Simulation summary

α-cristobalite SiO2(101) with 4.9 Si-H per nm², etch step (*O)3SiH + H2O(g) → (*O)3Si(OH) + H2(g) (H2O replacing H), computational cell spanning 1.63 nm² in the surface plane by r²SCAN+rVV10 => energy of the highest occupied state of the initial slab, referenced to vacuum -8.13 eV, lowest unoccupied level of the slab relative to the vacuum level before reaction -0.74 eV, transition-state shift in the cell's outward dipole moment, referenced to the surface before the step 0.14 e Å
hydroxylated ($\bar{1}$11) surface of monoclinic HfO$_{2}$ (2.3 μ1-OH and 2.3 bridging OH per nm²) with 6.1 HF per nm² adsorbed, simulation cell with a 1.31 nm² cross-section parallel to the surface by HSE06//r²SCAN+rVV10 (remark: a rebuilt layer, which a real surface needn't reach) => valence band maximum of the slab relative to vacuum -7.97 eV, absolute conduction band edge energy of the slab (vacuum scale) -1.97 eV
dimerized Si(100)-(2×1) with one terminal Si-F bond per dimer atom, etch step F2(g) → F (on a further Si) + F (on the site's neighbour Si and the site's own Sn), with the surface's Si-Sn (the named bond) parted (the first reaction of F2 near the Sn-Si back bond of (*Si)2SnF2; once the site has reacted with 1 F2; Sn in place of the reacting Si atom), computational cell spanning 1.18 nm² in the surface plane by r²SCAN+rVV10 (remark: its k-points omit Γ, so the gap may be too wide) => energy of the highest occupied state of the initial slab, referenced to vacuum -6.93 eV, lowest unoccupied level of the slab relative to the vacuum level before reaction -5.52 eV
Si$_{3}$N$_{4}$ (amorphous, surface NH$_{2}$: 4.3 nm⁻², surface NH: 4.3 nm⁻²), etch step (*N)3SiF + HCl(g) → (*N)2SiClF + *NH (HCl breaking the Si-N back bond), Si site with initial bond lengths Si-F 1.61 Å and Si-N 1.74, 1.74, 1.75 Å, breaking the 1.74 Å bond, 1.16 nm² cell by r²SCAN+rVV10 (remark: one patch of a glass that a learned potential made; one site of one small amorphous model; the surface is metastable, as it has a lower form) => energy of the highest occupied state of the initial slab, referenced to vacuum -4.72 eV, lowest unoccupied level of the slab relative to the vacuum level before reaction -0.86 eV